crystal  symmetry  system  theory  result
Ge3Si2C  P3m1  +2.4% biaxial strain in the (11-20) plane, other dimensions held  SG4  average DOS within approximately ±0.2 eV of the Fermi level 0.105 states/eV per atom; strain energy per atom 14.32 meV per atom; average in-plane stress (tensile positive) 5.130 GPa
monoclinic MoVSi4  C2/m, no. 12  -  WC  average DOS within approximately ±0.2 eV of the Fermi level 0.354 states/eV per atom
WC-type tantalum carbide  -  +3.38% shear strain between [11-20] and [1-100]  rSCAN  average DOS within approximately ±0.2 eV of the Fermi level 0.797 states/eV per atom; average Fermi velocity 3.765 10⁵ m/s
cubic Al2CoFe  Fm-3m, no. 225  at 10 GPa  HSE12  average DOS within approximately ±0.2 eV of the Fermi level 0.217 states/eV per atom; average Fermi velocity 8.713 10⁵ m/s
orthorhombic PbSc  Cmcm, no. 63  -  TM  average DOS within approximately ±0.2 eV of the Fermi level 0.621 states/eV per atom; average Fermi velocity 4.197 10⁵ m/s
tetragonal CdRu2Y3  P4/mmm, no. 123  -  DFT (r2SCAN)  average DOS within approximately ±0.2 eV of the Fermi level 0.622 states/eV per atom; free-carrier plasma energy averaged over all directions 4.967 eV; Drude plasma frequency for light polarized in the basal plane 5.044 eV; c-axis unscreened plasma energy 4.811 eV; directionally averaged resistivity–mean free path product 11.87 10⁻¹⁶ Ω m²; in-plane ρ_0 × λ (⊥ c) 11.29 10⁻¹⁶ Ω m²
hexagonal Pt2B  P6_3/mmc, no. 194  +2.25% shear strain between [0001] and [11-20]  DFT (LDA)  average DOS within approximately ±0.2 eV of the Fermi level 0.576 states/eV per atom; strain energy per atom -0.050 meV per atom; shearing stress -0.026 GPa
rock-salt aluminum phosphide  -  -  DFT (PBEsol)  average DOS within approximately ±0.2 eV of the Fermi level 0.329 states/eV per atom; average Fermi velocity 6.650 10⁵ m/s; ΔE relative to the ZB phase 207.6 meV per atom
orthorhombic InIr2Y2  Immm, no. 71  -  DFT (PBEsol)  average DOS within approximately ±0.2 eV of the Fermi level 0.665 states/eV per atom; G_H 40.81 GPa; Hill-averaged Young's modulus 110.4 GPa; free-carrier plasma energy averaged over all directions 3.711 eV; directionally averaged resistivity–mean free path product 15.51 10⁻¹⁶ Ω m²; Hill-averaged Poisson ratio 0.353
rhombohedral NiSrSi2  R3m, no. 160  -  hybrid DFT (HSE06)  average DOS within approximately ±0.2 eV of the Fermi level 0.215 states/eV per atom; average Fermi velocity 6.175 10⁵ m/s
rhombohedral Nb4Ti  R-3m, no. 166  -  TASK  average DOS within approximately ±0.2 eV of the Fermi level 1.306 states/eV per atom
tetragonal AgTaHf  P4/nmm, no. 129  -  TM  average DOS within approximately ±0.2 eV of the Fermi level 0.846 states/eV per atom